Calculated properties

* GaAlSb2 (P-4m2), Ge on Sb's site, an ordered alloy: r²SCAN+rVV10 with HSE06 band edges + a hydrogenic model with r²SCAN's band mass (remark: spin-orbit coupling matters here, and is left out; this method missed its lab check) acceptor ionization energy (0/-) 0.02 eV, E<sub>c</sub> − ε(0/-) 1.07 eV
* clean AlN(10-10), surface Al atom (bonded to 3 N, and to C of the adsorbate; 0.2 Å above the adsorbate-free surface's top heavy atom) beside reacted hexafluorobutadiene (split into 3 × F (on Al) and C4F3 (on Al and N)), surface concentration Γ = 1.08 nm⁻²: r²SCAN ΔSCF on r²SCAN+rVV10 geometries (remark: its lab check passed, but had no case like this; other products may be lower) ΔE<sub>B</sub>(Al 2p3/2) relative to the substrate line 0.40 eV, Al 2p3/2 core-level shift excluding final-state screening, relative to the same line of the substrate 0.24 eV, final-state term of ΔE<sub>B</sub>(Al 2p3/2) relative to the substrate peak 0.16 eV
* reaction HfCp2NCl* → HfCp2Cl* + N* on Hf/N-terminated HfN(100): optB88-vdW//rev-vdW-DF2 (remark: this method puts whole depositions too far uphill) energy of reaction with all species adsorbed separately 1.76 eV
* a free-standing (0001) film of 7 cation layers cut from wurtzite (P63mc) GaN, 2×2 cell, with 3 × (OH⁻ added on the positive face and H⁺ added on the negative face), doped with 1 Y for Ga per 35 Å² cell, dopants in the outermost cation layer at the polarization's positive face: r²SCAN+rVV10 (remark: this method missed its lab check) Y segregation energy relative to the slab centre (negative if favourable) -3.623 eV per Y
* bare SrO-terminated tetragonal SrTiO<sub>3</sub>(001) after adsorption of 2.5 HCl per nm², surface unit cell of 1.21 nm²: HSE06//r²SCAN+rVV10 vacuum-referenced VBM of the slab's upper half -7.62 eV, CBM of the slab's upper half vs. vacuum -3.90 eV
* baddeleyite (zirconia), Nb-vacancy pair (Nb<sub>Zr</sub>–V<sub>O</sub>), charge 0, spin 1/2, on the O site with 4 Zr at a mean 2.21 Å, about C1 symmetry, nucleus: Zr with 6 O at 2.03 to 2.31 Å, 3.35 Å from the atom with the most spin: PBEsol on HSE06 geometries (remark: not checked against measurements) ⁹¹Zr nuclear quadrupole coupling constant (NQCC) -27.2 MHz
* gaseous SiFBr2I, name: dibromofluoroiodosilane: binary-encounter-Bethe (BEB) theory on Hartree-Fock orbitals with an ωB97M-V threshold (remark: this method missed its lab check) maximum of the total ionization cross section σ<sub>ion</sub>(E) for electron collisions 15.3 Å²
* fluorinated wurtzite ZnO (10-10) surface with an F coverage of 11.9 nm⁻², ligand transfer F* + BI3 → I* + BFI2, which hands I to a top Zn atom (originally bonded to 4 F and 1 O), surface unit cell of 1.34 nm²: ωB97M-V//r²SCAN+rVV10 (remark: not checked against measurements; the surface is metastable, as it has a lower form) E<sub>ads</sub> before reaction (negative = bound) -1.48 eV, energy of the adsorbed product state with respect to the separated reactants -1.63 eV, reaction energy from the separated reactants to the separated products, in the surface's lowest form found -1.69 eV
* C on O's site near the interface of amorphous HfO2 on amorphous In3GaZn2O8, 0.5 Å into the amorphous In3GaZn2O8 from interface 1: DFT-HSE06 (remark: one site in one model; shallow levels aren't counted; the defect moves or rebonds away from this site) Fermi-level-independent charge state in the band gap of amorphous In<sub>3</sub>GaZn<sub>2</sub>O<sub>8</sub> 6 e
* B diffusion along the Σ5 (001) twist grain boundary in fcc Ir: RPBE (remark: the same calculation in r2SCAN missed its lab check) ΔE for moving the solute from its most stable bulk Ir site to the segregation site (negative = downhill) -1.25 eV
* amorphous oxide with a metal composition of In:Ga:Zn = 4:1:1, O atom (bonded to 3 In and 1 Ga; 3.50 Å from the defect) at an O vacancy (charge +2; the missing O was bonded to 3 In and 2 Zn; nearest metals In at 2.3 Å, Zn at 2.5 Å, In at 2.5 Å, Zn at 2.5 Å and In at 2.6 Å): HSE06 on r²SCAN geometries (remark: such values missed their lab check; a learned potential made the glass; includes a lasting rearrangement of the glass) ¹⁷O QCC (C_Q) -2.00 MHz
* Ru2Al3 (I4/mmm), K migration by the vacancy mechanism, on Ru's site, paired with a vacancy of Ru: DFT-r2SCAN (remark: not checked against measurements; may not be converged with the cell's size) solute–vacancy binding energy (positive = attractive) 2.06 eV
* amorphous oxide of In and Zn in the atomic ratio 1:3, Zn atom (bonded to 4 O and 1 H; to 4 O without the defect; 1.71 Å from the defect) at an O vacancy with one H 2.1 Å away (charge -1; as H on metal; the missing O was bonded to 2 In and 2 Zn; the metals nearest to the vacant site are Zn at 1.7 Å, In at 2.0 Å, Zn at 2.3 Å, In at 2.6 Å and Zn at 2.6 Å): HSE06 on r²SCAN geometries (remark: such values missed their lab check; a learned potential made the glass; it may ionize in a larger cell; metals trap two of the electrons, and in HSE06 such forms are almost never as stable as charge +1) QCC C_Q for Zn-67 26.3 MHz
* amorphous HfO<sub>2</sub>/monolayer WSe<sub>2</sub> stack, O atom (bonded to 3 Hf at 2.09 to 2.19 Å; 3.1 Å from the defect's centre; 4.6 Å into the amorphous HfO2 from the interface) at an O vacancy (charge +2; 6.4 Å into the amorphous HfO2 from the interface) in a stack: PBEsol ΔSCF on HSE06+D3(BJ) geometries (remark: atoms' shifts narrowly missed their lab check; one small model of the interface; includes a wider rearrangement of the stack; an unsure alignment; atoms move off their sites; the defect has rebonded away from its first site) O 1s chemical shift from the average binding energy in the bulk-like region of the amorphous HfO<sub>2</sub> in the absence of the defect 0.53 eV, initial-state contribution to the O 1s core-level shift relative to the mean line position inside defect-free amorphous HfO<sub>2</sub> 0.58 eV, screening contribution to the O 1s binding-energy shift with respect to the average inside the a-HfO<sub>2</sub> without the defect -0.05 eV
* amorphous Ti<sub>45</sub>C<sub>30</sub>N<sub>25</sub> (a-Ti<sub>45</sub>C<sub>30</sub>N<sub>25</sub>), from a melt-quench simulation: DFT-PBEsol (remark: some light atoms bonded to each other; a learned potential made the glass) typical distance from N to the nearest atom of the same element 2.73 Å, typical distance from N to its nearest C neighbor 2.79 Å, typical distance from N to its nearest Ti neighbor 1.97 Å, typical distance from C to the nearest atom of the same element 1.43 Å, typical distance from C to its nearest Ti neighbor 2.08 Å, typical distance from Ti to the nearest atom of the same element 2.79 Å
* clean Si(001)-2×1, band of the Ge-Si stretch of SiH3 bonded to Ge (one mode per cell) at the reacting site after the step SiH4(g) → SiH3* + H* (at neighbouring atoms of two dimers in one row (bare Si and bare Ge)), 2.4 nm² cell: rev-vdW-DF2 (remark: the product may have lower forms) vibrational frequency in the harmonic approximation 337 1/cm
* the second intermediate in the aqueous cleavage of the Ga-As bond of Ga(OH)2(H2O)-AsH2 (a cluster model of GaAs) by H3PO4, 6 further explicit waters, etchant at 1 mol/L, a path on which the metal first binds the new group; at this point: with the bond whole and a new group other than water on the metal: ωB97M-V/SMD//B3LYP-D4 Wiberg bond index (WBI) for the Ga-As bond to the departing group 0.52, IAO charge on the leaving As 0.34 e
* the reaction CH3NC(CH2)NCH2* → CH3NC(CH2)N* + CH2* on Al/Cu-terminated η2-CuAl(001) (axes b < c < a): rev-vdW-DF2 (remark: not checked against measurements) energy of reaction with all species adsorbed separately -0.74 eV
* amorphous oxide of In and Ga in the atomic ratio 1:2, hydroxyl's H at interstitial H (charge -1; with two electrons trapped on metals): HSE06 on r²SCAN geometries (remark: such values missed their lab check, which had only other elements; a learned potential made the glass; some sites may ionize in a larger cell; some sites aren't minima in HSE06; most sites include a lasting rearrangement of the glass; most sites are probably less stable than at charge +1) ²H C_Q magnitude (mean of the 4 sites on O bonded to 2 In and 1 Ga) 0.231 MHz, ²H C_Q magnitude (mean of the 11 sites on O bonded to 1 In and 1 Ga) 0.250 MHz, ²H C_Q magnitude (mean of the 7 sites on O bonded to 1 In and 2 Ga) 0.221 MHz
* cubic gallium arsenide, Ga-Zn pair (Ga<sub>As</sub>–Zn<sub>Ga</sub>), charge-state-specific ground-state geometry: DFT-HSE06 (remark: the spin is unsure) relaxation volume for q = +1, E<sub>F</sub> at the VBM 10.9 Å3, charge-state +1 relaxation volume, Fermi level pinned to the conduction band edge 29.7 Å3, gradient of formation energy against tensile biaxial strain, (001) plane, charge +1, p-type limit (E<sub>F</sub> at VBM) -56 meV/%, rate of change of the formation energy with uniaxial-stress tensile strain along [110], q = +1, Fermi energy at the valence band edge, lowest value over orientations -43 meV/%, maximum strain derivative of the defect formation energy over orientations, uniaxial tension along [110], charge state +1, Fermi level at the VBM -12 meV/%
* aqueous cleavage of the Si-Si bond of SiH(OSiH3)(SiH3)-SiH3 (a cluster model of silicon's native oxide) by OH⁻ with N(CH3)4⁺, with 3 extra water molecules treated explicitly, 1 mol L⁻¹ preassembled etchant, via an associative pathway: ωB97M-V/SMD//B3LYP-D4 (remark: this method missed its lab check; rough, as its top isn't a saddle) contribution of the gas-phase electronic energy to Δ‡G at T = 25 °C -43.2 kJ mol⁻¹, solvation contribution to the Gibbs free energy of activation (implicit solvent, 25 °C) 13.1 kJ mol⁻¹, ΔZPE term of the free-energy barrier ΔG‡ at 25 °C 5.1 kJ mol⁻¹, thermal enthalpy component of the free energy barrier at 25 °C 3.8 kJ mol⁻¹, contribution of the entropy of activation to ΔG‡ at 25 °C (−TΔS‡) 45.5 kJ mol⁻¹
* rutile (titanium dioxide), Pd incorporated on the Ti sublattice (Pd<sub>Ti</sub>), charge -1, spin 1/2, about D2h symmetry, nucleus: Ti with 6 O at 1.87 to 2.00 Å, 3.58 Å from the atom with the most spin, mean of 4 alike: r²SCAN on HSE06 geometries site spin magnetisation (Voronoi-cell integration) 0.036 electrons
* gaseous Ta(NH2)3F2: ωB97X-D3(BJ) electric dipole moment 0.00 D
* gaseous Fe2(C4H14NSi2)4 (C4H14NSi2 has SMILES C[SiH](C)[N-][SiH](C)C), from the crystal with space group P-1, 1 formula unit per primitive cell: rev-vdW-DF2 (remark: the crystal's bond lengths may be wrong, to judge by measurements) lowest harmonic frequency ω<sub>min</sub> 19 1/cm
* Sn(NMe2)4 adsorbed on a free monolayer of WSe2, coverage 0.66 per nm², intact: HSE06-D3//r²SCAN+rVV10 (remark: not checked against measurements) adsorption energy, defined as E(adsorbate/surface) − E(surface) − E(free adsorbate) -1.13 eV
* zinc-blende SiGe, P-vacancy pair (P<sub>Si</sub>–V<sub>Si</sub>), ordered alloy, total magnetic moment 1 μB for q = 0 and 2 μB for q = -1: HISS (remark: the spin is unsure; the same atoms are lower as another defect) generalised configuration coordinate offset ΔQ between the 0 and -1 charge states 2.96 amu^½ Å, largest atomic displacement between the 0 and -1 charge states 0.30 Å
* Ru(0001) with 0.25 ML of O in hcp hollows, (2×2), band of the antisymmetric Ti-O stretch of O bonded to three Ru and Ti (mixed with the Ru-O stretch of O bonded to three Ru and Ti; one mode per cell) at the reacting site after the step TiCl4 → TiCl3* + Cl*, 1.0 nm² supercell: DFT-PBEsol (remark: such values missed their lab check in r2SCAN+rVV10; the product may have lower forms) vibrational frequency in the harmonic approximation 512 1/cm
* RhCl(CO)<sub>2</sub>* → RhCl(CO)* + CO* over RhAl(110) terminated by Al and Rh, H precoverage 11.9 nm⁻², 1.01 nm² surface supercell: harmonic transition-state theory on r²SCAN+rVV10//rev-vdW-DF2 (remark: the same calculation in rev-vdW-DF2 missed its lab check on clean surfaces' barriers; the saddle has no imaginary mode on a rigid slab; may be too fast, as any rise to the separated fragments isn't counted) log10 k<sub>f</sub>(200 °C) in s⁻¹ 2.5, log10 k<sub>f</sub>(300 °C) in s⁻¹ 4.3, log10 k<sub>f</sub>(400 °C) in s⁻¹ 5.6, log10 of the unblocked reaction probability per gas-surface encounter at 300 °C (no blocking by the layer) 0.0
* Si–H oxidation reaction between Si(OH)<sub>3</sub>-H and H<sub>2</sub>SO<sub>5</sub> in water, 3 extra explicit H2O, preassociated etchant at 1 mol/L, multistep oxidation: PBE0-D3(BJ)/SMD//B3LYP-D4 (remark: this method missed its lab check) Gibbs energy of activation at 25 °C taken as the largest increase from the reactants or any preceding minimum 77.4 kJ mol⁻¹, log10 of the Eyring rate constant per bond (s⁻¹) at 25 °C and 1 M preassociated etchant -0.8
* model 3 of an F-containing O vacancy near the interface of SiO<sub>2</sub> on Si(001), depth in a-SiO<sub>2</sub> = 0.4 Å, relative to interface 1: DFT-r2SCAN (remark: one site in one model; the passivant doesn't stay bonded at the defect; its rebonding leaves an atom further out short of a bond; its depth differs with its charge; not checked against measurements) F binding energy (positive if bound) relative to interstitial F 5.2 Å into amorphous SiO<sub>2</sub>, Fermi level at mid-gap of Si 1.38 eV, E<sub>b</sub> (>0 bound) vs. interstitial F at 5.2 Å in a-SiO<sub>2</sub>, E<sub>F</sub> = E<sub>CBM</sub>(Si) 1.00 eV
* one Br atom on free-standing graphene with one divacancy (V2): transition-state theory on r²SCAN+rVV10 (remark: not checked against measurements; bonds of the sheet break open; the atom probably desorbs more easily than it passes; rough, by a factor of ten or more; no tunnelling) common logarithm of the rate per second of passage over the barrier through the sheet, from where it lands, at 25 °C -19.7, lg A for crossing the sheet from the landing state, 25 °C, A in s⁻¹ 11.6, common logarithm of the rate per second of passage over the barrier through the sheet, from where it lands, at 400 °C -2.2, lg A for crossing the sheet from the landing state, 400 °C, A in s⁻¹ 11.6
* α-cristobalite SiO2(101) with 4.9 single silanols per nm², etch step (*NH)(*O)2SiF + HCl(g) → (*NH)(*O)SiClF + *OH (HCl breaking the Si-O back bond; NH in place of one of the site's O neighbours), 1.63 nm² cell: r²SCAN+rVV10 μ<sub>⊥</sub>(products adsorbed) − μ<sub>⊥</sub>(initial surface) per cell, positive toward the vacuum -0.20 e Å